At the HSE06 level, a (001) slab of B-type Y2O3 (t_film = 22.5 Å) shows an E_surf of 2.37 J/m². As measured, Y2O3 (monoclinic, C2/m) has a mean surface energy of 2.78 J/m² (surface enthalpy).
According to MS-PBEl, a (110) slab of MgAuAg3 intermetallic (Cmcm) (t_film = 7.9 Å) (remark: doubtful: it includes the strain energy of another functional's geometry) has an E_surf of 1.09 J/m².